Computed values

Crystal; Symmetry; Method; Energy of mixing ΔE_mix (reference states: CuBr and CuI, both in space group F-43m) [meV atom⁻¹]
Cu2IBr; #115; DFT-PBE; 6.660